DFT results

r2SCAN+rVV10 gives a 5-layer stack of MoS2 in AbA CaC AbA CaC AcA stacking (sites lettered from the bottom, anions in capitals) (remark: not checked against measurements) a change in average atomic-site electrostatic potential from layer 1 to layer 2 (numbered from the bottom up) of 61.8 mV, a Δne transferred upwards from layer 1 to layer 2 of -1.81 ×10¹² cm⁻², a change in average atomic-site electrostatic potential from layer 2 to layer 3 (numbered from the bottom up) of -54.2 mV, a Δne transferred upwards from layer 2 to layer 3 of 1.81 ×10¹² cm⁻², a change in average atomic-site electrostatic potential from layer 3 to layer 4 (numbered from the bottom up) of 54.0 mV and a Δne transferred upwards from layer 3 to layer 4 of -1.78 ×10¹² cm⁻².
optB86b-vdW gives a 5-layer stack of BN in Ab Bc Ab Ba Ac stacking (sites lettered from the bottom, anions in capitals) (remark: not checked against measurements) a change in average atomic-site electrostatic potential from layer 1 to layer 2 (numbered from the bottom up) of 156.8 mV, a change in average atomic-site electrostatic potential from layer 2 to layer 3 (numbered from the bottom up) of -135.1 mV, a change in average atomic-site electrostatic potential from layer 3 to layer 4 (numbered from the bottom up) of -1.1 mV and a change in average atomic-site electrostatic potential from layer 4 to layer 5 (numbered from the bottom up) of 114.4 mV.
rev-vdW-DF2 with spin-orbit coupling predicts that WSe2 (4 ML, layer sequence AbA BcB CbC BaB) (sites lettered from the bottom, anions in capitals) (remark: not checked against measurements) has a change in average atomic-site electrostatic potential from layer 1 to layer 2 (numbered from the bottom up) of -41.8 mV, a change in average atomic-site electrostatic potential from layer 2 to layer 3 (numbered from the bottom up) of -1.9 mV and a change in average atomic-site electrostatic potential from layer 3 to layer 4 (numbered from the bottom up) of -60.2 mV.